DD-r²SCAN gives Os on Hf's site in monoclinic HfO2 (P21/c) (net spin 2 μB at charge +2 and 3 μB at charge +1) (remark: a lower electronic state was found; such values missed their lab check) a vertical emission energy for radiative electron capture at charge state +2 of 3.22 eV and an optical ionization energy (vertical) for electron detrapping from charge +1 of 6.37 eV.